Simulation summary

Task: estimate the r2SCAN result for Ti3Co2Rh [P4/mmm].
Answer: intensity reflection coefficient at 450 nm 51 %, intensity reflection coefficient at 550 nm 49 %, intensity reflection coefficient at 633 nm 46 % and intensity reflection coefficient at 650 nm 46 %

Q: What does r2SCAN give for Nb2PtAl3 [P6_3/mmc]?
A: The intensity reflection coefficient at 450 nm is 52 %, the intensity reflection coefficient at 550 nm is 50 %, the intensity reflection coefficient at 633 nm is 51 % and the intensity reflection coefficient at 650 nm is 51 %.

Q: What does r2SCAN give for Mg2Pd4Ag3 [C2/m]?
A: The intensity reflection coefficient at 450 nm is 52 %, the intensity reflection coefficient at 550 nm is 58 %, the intensity reflection coefficient at 633 nm is 61 % and the intensity reflection coefficient at 650 nm is 62 %.

Q: What does r2SCAN give for L10 PdZn [P4/mmm]?
A: The intensity reflection coefficient at 450 nm is 47 %, the intensity reflection coefficient at 550 nm is 55 %, the intensity reflection coefficient at 633 nm is 62 % and the intensity reflection coefficient at 650 nm is 63 %.